Crystal, Symmetry, Theory, Remark, Result, experiment
Cs4CuBr3, Cmmm, DFT (PBEsol), doubtful, hole effective mass (harmonic mean over directions) 1.915 mₑ, -
HfSn2S4Se2, P-3m1, optB88-vdW, -, hole effective mass (harmonic mean over directions) 0.456 mₑ; G_Hill 21.81 GPa; aggregate Young's modulus Y (VRH) 54.30 GPa; elastic stiffness c11 121.0 GPa; elastic stiffness c12 28.71 GPa, -
Li3SbSe3S, #8, DFT (PBEsol), doubtful, hole effective mass (harmonic mean over directions) 0.633 mₑ, -
PbZrF6, #225, DFT (PBEsol), -, hole effective mass (harmonic mean over directions) 0.672 mₑ; G_Hill 17.19 GPa; aggregate Young's modulus Y (VRH) 46.55 GPa; elastic stiffness c11 132.5 GPa; elastic stiffness c12 13.49 GPa, -
Rb5NaS2Te, P4/mmm, TM, doubtful, hole effective mass (harmonic mean over directions) 2.441 mₑ, -
Sn2OBr2, #12, mBEEF, -, hole effective mass (harmonic mean over directions) 0.783 mₑ, -
SrY2O4, #63, DFT (r2SCAN), doubtful, hole effective mass (harmonic mean over directions) 1.488 mₑ, -
CdHg2Se2Te, #44, MGGAC, -, hole effective mass (harmonic mean over directions) 0.188 mₑ, -
Ca6SeTe3S2, #5, r2SCAN+D3(BJ)-ATM, -, hole effective mass (harmonic mean over directions) 0.399 mₑ; mixing enthalpy with respect to C2/m Ca6SeTe5 and C2/m Ca6SeS5 44.44 meV per atom, -
Cs2LaAgI6, #164, r2SCAN+D4, -, hole effective mass (harmonic mean over directions) 1.232 mₑ, -
Na2ThBrCl5, Cm, r2SCAN+D3(BJ)-ATM, doubtful, hole effective mass (harmonic mean over directions) 2.876 mₑ, -
MoW3O12, #75, DFT (PBEsol), doubtful, hole effective mass (harmonic mean over directions) 1.794 mₑ, -
Sb2Te3, #43, DFT (LDA), doubtful: the gap is so narrow that the bands may be inverted, hole effective mass (harmonic mean over directions) 0.169 mₑ, "Sb2Te3 (R-3m): hole mass 0.34 m_e (lower valence band, pocket principal axis m2)"
LiAs3O8, #12, DFT (PBEsol), doubtful, hole effective mass (harmonic mean over directions) 2.600 mₑ, -
AlGa3O4, #1, DFT (r2SCAN), doubtful, hole effective mass (harmonic mean over directions) 0.766 mₑ, -
Ti3Pt3GeSi2, #44, TASK, -, hole effective mass (harmonic mean over directions) 0.625 mₑ, -
HgBe3S2Se2, #25, DFT (r2SCAN), doubtful, hole effective mass (harmonic mean over directions) 0.681 mₑ, -
SrZnO2, #152, r2SCAN+D4, -, hole effective mass (harmonic mean over directions) 2.500 mₑ, -
Hf3S4Se2, #157, r2SCAN+D3(BJ), -, hole effective mass (harmonic mean over directions) 0.738 mₑ, -
Rb2CdZn2O4, #12, DFT (r2SCAN), doubtful, hole effective mass (harmonic mean over directions) 1.692 mₑ, -
KAlTe2, #122, DFT (r2SCAN), -, hole effective mass (harmonic mean over directions) 0.563 mₑ, -
LaInTe2, #160, DFT (PBEsol), -, hole effective mass (harmonic mean over directions) 0.231 mₑ; G_Hill 12.98 GPa; aggregate Young's modulus Y (VRH) 34.09 GPa; elastic stiffness c11 43.16 GPa; elastic stiffness c12 19.99 GPa, -
CsKYInCl6, #146, DFT (PBEsol), doubtful, hole effective mass (harmonic mean over directions) 0.978 mₑ, -
Ge5Si7, #156, DFT (LDA), -, hole effective mass (harmonic mean over directions) 0.164 mₑ, -
Mg2RuH6, Fm-3m, DFT (LDA), doubtful, hole effective mass (harmonic mean over directions) 8.819 mₑ, -
In3GaAl2P6, P-4m2, DFT (r2SCAN), -, hole effective mass (harmonic mean over directions) 0.258 mₑ, -
Ti3S2O4, #12, TM, -, hole effective mass (harmonic mean over directions) 0.580 mₑ, -
CaZnSe2, #166, DFT (r2SCAN), -, hole effective mass (harmonic mean over directions) 0.415 mₑ, -
Pb4HgSTe4, #160, DFT (r2SCAN), -, hole effective mass (harmonic mean over directions) 0.496 mₑ, -
Ag2HgGeS2Te2, C2, mTASK, -, hole effective mass (harmonic mean over directions) 0.310 mₑ, -
Be2Cd2HgTe5, #160, DFT (PBEsol), -, hole effective mass (harmonic mean over directions) 0.161 mₑ; G_Hill 18.23 GPa; aggregate Young's modulus Y (VRH) 48.30 GPa; elastic stiffness c11 67.79 GPa; elastic stiffness c12 30.06 GPa, -
Li2PbGeSeS3, #8, DFT (r2SCAN), doubtful, hole effective mass (harmonic mean over directions) 0.532 mₑ, -